Simulation summary

Bi3O5(110) (#12) (outermost layer O, subsurface Bi) was studied in r2SCAN, where its tensile surface stress averaged over directions equals 0.8 N/m. CaSc3Rh4(10-11) (#166) (outermost layer a half layer of Ca, subsurface Rh) was studied in r2SCAN, where its tensile surface stress averaged over directions equals 2.0 N/m. Within r2SCAN, the (110) surface of Zr8N7 (C2/m) (ending in half a plane of N over 2 Zr) is found to have a tensile surface stress averaged over directions of 0.8 N/m. The (2-1-12) surface of CaBiRuO6 (P-31c) (ending in O over half a plane of CaO2 and O) was studied in r2SCAN, where its tensile surface stress averaged over directions equals 0.4 N/m. LaGe5(001) (#71) (outermost layer 2 Ge, subsurface LaGe) was studied in r2SCAN, where its tensile surface stress averaged over directions equals 0.7 N/m. The (001) surface of CePd2As2 (I4/mmm) (ending in half a plane of Ce over As) was studied in r2SCAN, where its tensile surface stress averaged over directions equals 1.4 N/m. The (100) surface of TbAl2 (Fd-3m) (ending in half a plane of Tb over 2 Al) was studied in r2SCAN, where its tensile surface stress averaged over directions equals 1.1 N/m. C9H10AgNO3(001) (#4) (outermost layer 2 H, subsurface O) was studied in r2SCAN+rVV10, where its tensile surface stress averaged over directions equals -0.3 N/m.